First-principles data

crystal & space group & functional & E$_{f}$ [eV atom⁻¹] \\
\hline
TaB$_{4}$ & P6$_{3}$/mmc & HSE06 & -0.26 \\